Calculated properties

a-HfO2 (6.7 OH/nm²), surface Hf atom (bonded to 6 O, and to Cl of the adsorbate; 1.4 Å below the adsorbate-free surface's top heavy atom) beside reacted HCl (split into Cl (on Hf) and H (on O)), adsorption density 0.84 nm⁻² by HSE06 ΔSCF on r2SCAN+rVV10 geometries (remark: its lab check passed, but had no case like this; one small patch, and a learned potential made the glass; other products may be lower; less sure for a transition metal in a compound) → core-level Hf 4f7/2 binding-energy shift (relative to the substrate's own line) 1.06 eV